DFT results

Q: What does PBE give for GdTh2As2Te in P63/mmc?
A: The maximum magnetic moment on an individual atom is 6.89 μ_B, the saturation magnetic polarisation Js is 0.46 T, the magnitude of the spin polarisation of the Fermi-level density of states is 20 % and the energy advantage of parallel spin alignment over the best alternative arrangement is 2 meV per magnetic atom.

Task: estimate the r2SCAN result for GdAuSn in F-43m, No. 216.
Answer: maximum magnetic moment on an individual atom 7.07 μ_B, saturation magnetic polarisation Js 0.00 T and energy advantage of parallel spin alignment over the best alternative arrangement -13.7 meV per magnetic atom

Q: What does r2SCAN+U give for colquiriite-type LiSrFeF6 (remark: the magnetic order is undecided)?
A: The maximum magnetic moment on an individual atom is 4.10 μ_B, the saturation magnetic polarisation Js is 0.00 T and the energy advantage of parallel spin alignment over the best alternative arrangement is 0.0 meV per magnetic atom.

Task: estimate the r2SCAN+rVV10 result for SrMnO2 in P3121, No. 152.
Answer: maximum magnetic moment on an individual atom 3.44 μ_B, saturation magnetic polarisation Js 0.00 T and energy advantage of parallel spin alignment over the best alternative arrangement -207.6 meV per magnetic atom

Q: What does r2SCAN+U give for Mg7NiO8 in P4/mmm, No. 123?
A: The maximum magnetic moment on an individual atom is 1.66 μ_B, the saturation magnetic polarisation Js is 0.00 T and the energy advantage of parallel spin alignment over the best alternative arrangement is -93 meV per magnetic atom.

Q: What does r2SCAN give for RbCoS2 in C2/c?
A: The maximum magnetic moment on an individual atom is 2.22 μ_B, the saturation magnetic polarisation Js is 0.06 T, the magnitude of the spin polarisation of the Fermi-level density of states is 2 % and the energy advantage of parallel spin alignment over the best alternative arrangement is -71 meV per magnetic atom.

Q: What does r2SCAN+rVV10 give for RbReN3Cl5 in Immm, No. 71?
A: The maximum magnetic moment on an individual atom is 0.99 μ_B and the energy advantage of parallel spin alignment over the best alternative arrangement is -135 meV per magnetic atom.

Task: estimate the r2SCAN result for NaBa2FeS4 in P-1, No. 2.
Answer: maximum magnetic moment on an individual atom 3.61 μ_B, saturation magnetic polarisation Js 0.00 T and energy advantage of parallel spin alignment over the best alternative arrangement -20 meV per magnetic atom

Task: estimate the r2SCAN result for EuB2O3F2 in P31m, No. 157 (remark: the magnetic order is undecided).
Answer: maximum magnetic moment on an individual atom 6.81 μ_B, saturation magnetic polarisation Js 1.03 T and energy advantage of parallel spin alignment over the best alternative arrangement 0.0 meV per magnetic atom

Q: What does r2SCAN+U give for NbVF7 in Cmcm, No. 63?
A: The maximum magnetic moment on an individual atom is 2.14 μ_B, the saturation magnetic polarisation Js is 0.00 T and the energy advantage of parallel spin alignment over the best alternative arrangement is -11 meV per magnetic atom.

Task: estimate the r2SCAN result for Gd2Sc2OsCl4 in C2/c, No. 15.
Answer: maximum magnetic moment on an individual atom 7.08 μ_B, saturation magnetic polarisation Js 0.00 T and energy advantage of parallel spin alignment over the best alternative arrangement -9 meV per magnetic atom

Task: estimate the r2SCAN+U result for CoFeF6 in P-1, No. 2.
Answer: maximum magnetic moment on an individual atom 4.08 μ_B, saturation magnetic polarisation Js 0.03 T and energy advantage of parallel spin alignment over the best alternative arrangement -119 meV per magnetic atom